Computed values

Task: estimate the TASK on r2SCAN+rVV10 geometries result for ferroelectric orthorhombic (Pca2_1) Hf$_{0.5}$Zr$_{0.5}$O$_2$(111) sandwiched between short-circuited Rh(111) electrodes (6 cation planes thick, ordered alloy, fcc Rh strained to fit the film, abrupt single-domain model, polarization counted from cubic fluorite, with 1 O removed for each outermost cation at its top interface) (remark: not checked against measurements; such voltages were far off in lab checks, mostly with the wrong sign).
Answer: built-in voltage (Φ$_{Bn}$,top − Φ$_{Bn}$,bottom)/q at D = 0 -0.63 V

Task: estimate the TASK on r2SCAN+rVV10 geometries result for a shorted capacitor of polar (Pca21) Hf0.5Zr0.5O2 (001) between Si-ended CoSi2(001) electrodes (8 cation planes thick, ordered alloy, fluorite-type CoSi2 strained to fit the film, abrupt single-domain model, polarization counted from cubic fluorite, with 1/2 O added for each outermost cation at its top interface) (remark: not checked against measurements; the electrode is strained by up to 5.1%; such voltages were far off in lab checks, mostly with the wrong sign).
Answer: built-in voltage (Φ$_{Bn}$,top − Φ$_{Bn}$,bottom)/q at D = 0 0.30 V

Task: estimate the RPBE on r2SCAN+rVV10 geometries result for a zero-bias MIM junction of FE Hf$_{0.5}$Zr$_{0.5}$O$_2$(111) (Pca2_1) with Ru(0001) on both sides (6 cation planes thick, ordered alloy, hcp Ru strained to fit the film, abrupt single-domain model, polarization counted from cubic fluorite, with Hf in place of all the outermost cations at its top interface) (remark: not checked against measurements; such voltages were far off in lab checks, mostly with the wrong sign).
Answer: built-in voltage (Φ$_{Bn}$,top − Φ$_{Bn}$,bottom)/q at D = 0 -0.09 V

Task: estimate the TASK on r2SCAN+rVV10 geometries result for a parallel-plate capacitor of wurtzite-type Al$_{0.67}$Sc$_{0.33}$N(0001) with both Mo(110) plates grounded (8 cation planes thick, ordered alloy with zigzag chains of the rarer cation, bcc Mo strained to fit the film, single domain, with 1/3 F added for each outermost cation at its top interface) (remark: not checked against measurements; an interface reacted; such voltages were far off in lab checks, mostly with the wrong sign).
Answer: built-in voltage (Φ$_{Bn}$,top − Φ$_{Bn}$,bottom)/q at D = 0 0.04 V

Q: What does r2SCAN+rVV10 give for a zero-bias MIM junction of FE ZrO$_2$(001) (Pca2_1) with W(110) on both sides (8 cation planes thick, bcc W strained to fit the film, abrupt single-domain model, polarization counted from cubic fluorite, with 1/2 O removed and 1/2 F added for each outermost cation at its top interface) (remark: not checked against measurements; such voltages were far off in lab checks, mostly with the wrong sign)?
A: The built-in voltage (Φ$_{Bn}$,top − Φ$_{Bn}$,bottom)/q at D = 0 is -0.26 V.